DFT results

NV⁻ center in 3C-SiC with two Sn cap atoms and C at the side site under (+0.5, +1, −2)% strain | PBE (216 sites) | zero-field splitting D: 649.7 MHz | rhombic splitting E: 279 MHz | contact coupling a of ¹³C at C1: 50.9 MHz